First-principles data

Compound  Space group  Method  Result
ferric orthophosphate  Pna21, no. 33  r²SCAN+U  highest phonon frequency 1186 cm-1; highest longitudinal phonon frequency at gamma 1186 cm-1; mean phonon frequency 485 cm-1; Debye temperature of the mean phonon frequency 931 K; widest phonon gap 341 cm-1; zero point energy 90.3 meV/atom
lead chloroiodide  Pnma, no. 62  r²SCAN+rVV10  highest phonon frequency 205 cm-1; highest longitudinal phonon frequency at gamma 205 cm-1; mean phonon frequency 91 cm-1; Debye temperature of the mean phonon frequency 175 K; widest phonon gap 30 cm-1; zero point energy 17.0 meV/atom
SrRh2Ge2  I4/mmm  r2SCAN  highest phonon frequency 258 cm-1; mean phonon frequency 164 cm-1; Debye temperature of the mean phonon frequency 315 K; widest phonon gap 42 cm-1; zero point energy 30.6 meV/atom; isochoric specific heat at 298 K 0.268 J/(g K)
Ca4Bi2Te  I-42d, no. 122  r²SCAN+rVV10  highest phonon frequency 215 cm-1; mean phonon frequency 120 cm-1; Debye temperature of the mean phonon frequency 229 K; widest phonon gap 25 cm-1; zero point energy 22.2 meV/atom; isochoric specific heat at 298 K 0.239 J/(g K)
BaAs2P  C2/m, no. 12  r²SCAN+rVV10  highest phonon frequency 435 cm-1; mean phonon frequency 167 cm-1; Debye temperature of the mean phonon frequency 321 K; widest phonon gap 62 cm-1; zero point energy 31.1 meV/atom; isochoric specific heat at 298 K 0.292 J/(g K)
ordered CoGa0.5Al0.5  Fm-3m, no. 225  r2SCAN  highest phonon frequency 369 cm-1; mean phonon frequency 239 cm-1; Debye temperature of the mean phonon frequency 458 K; widest phonon gap 54 cm-1; zero point energy 44.4 meV/atom; isochoric specific heat at 298 K 0.414 J/(g K)
Cs2CuBr4  Pnma  r²SCAN+rVV10  highest phonon frequency 248 cm-1; highest longitudinal phonon frequency at gamma 241 cm-1; mean phonon frequency 86 cm-1; Debye temperature of the mean phonon frequency 165 K; widest phonon gap 61 cm-1; zero point energy 16.0 meV/atom
Mg2ZnAs2  P3m1, no. 156  r2SCAN  highest phonon frequency 324 cm-1; highest longitudinal phonon frequency at gamma 317 cm-1; mean phonon frequency 168 cm-1; Debye temperature of the mean phonon frequency 323 K; widest phonon gap 17 cm-1; zero point energy 31.3 meV/atom
Hf4CN3  R-3m, no. 166  r2SCAN  highest phonon frequency 665 cm-1; mean phonon frequency 329 cm-1; Debye temperature of the mean phonon frequency 630 K; widest phonon gap 246 cm-1; zero point energy 61.1 meV/atom; isochoric specific heat at 298 K 0.204 J/(g K)
nickel orthovanadate  Cmce, no. 64  r²SCAN+U  highest phonon frequency 928 cm-1; highest longitudinal phonon frequency at gamma 928 cm-1; mean phonon frequency 394 cm-1; Debye temperature of the mean phonon frequency 755 K; widest phonon gap 154 cm-1; zero point energy 73.2 meV/atom
sinhalite (MgAlBO4)  -  r2SCAN  highest phonon frequency 1223 cm-1; highest longitudinal phonon frequency at gamma 1223 cm-1; mean phonon frequency 546 cm-1; Debye temperature of the mean phonon frequency 1047 K; widest phonon gap 35 cm-1; zero point energy 101.5 meV/atom
Sr6YMn(BO3)6  P-1, no. 2  r²SCAN+U  highest phonon frequency 1359 cm-1; highest longitudinal phonon frequency at gamma 1355 cm-1; mean phonon frequency 470 cm-1; Debye temperature of the mean phonon frequency 902 K; widest phonon gap 215 cm-1; zero point energy 87.4 meV/atom